Simulation summary

DFT (PBEsol) predicts that MgCdInGa3O8 (R3m) has a density of 6.028 g/cc, a nearest-neighbor distance averaged over all atoms of 2.023 Å, a unit-cell parameter a of 6.057 Å, a cell length c of 15.31 Å and an In-site bond length averaged over the 6 nearest neighbours of 2.156 Å.
SevenNet-0 (machine-learned potential) predicts that Sc2Al2C2Ge (R3m, #160) has a G_Hill of 16.43 GPa, a Young's modulus E in the Hill approximation of 46.84 GPa, a C11 of 117.7 GPa, a C12 of 110.6 GPa, a C13 of 70.28 GPa and a C33 of 214.8 GPa.
SevenNet-0 (machine-learned potential) gives Ta3NbN4 (C2, #5) (under +2.25% shear between [010] and [100]) a strain energy of 2.350 meV/atom and a shear stress σs of 3.023 GPa.
HSEsol gives a sheet of silicon(IV) sulfide (in the GeS2 lattice) a conduction band minimum below the vacuum level of 3.86 eV.